Computed values

compound; symmetry; method; result
Sr₂Pd₃Zn; P6₃/mmc; r2SCAN meta-GGA; "mean Bader effective charge QB of Sr 1.28 e; mean Bader effective charge QB of Pd -0.86 e; mean Bader effective charge QB of Zn 0.01 e"
ZrPd₂Pt₈; C2/m; r2SCAN meta-GGA; electronic density of states at the Fermi level N(EF) 1.14 per eV per atom
TmAgSe₂; P2₁2₁2₁; r2SCAN meta-GGA; "elastic stiffness constant C11 84.2 GPa; elastic stiffness constant C12 39.9 GPa; elastic stiffness constant C13 46.0 GPa; elastic stiffness constant C22 86.0 GPa; elastic stiffness constant C23 50.7 GPa; elastic stiffness constant C33 103 GPa"
La₂Au₆Si₃; P6̄2m; r2SCAN meta-GGA; "mean Bader effective charge QB of La 1.70 e; mean Bader effective charge QB of Au -0.85 e; mean Bader effective charge QB of Si 0.57 e"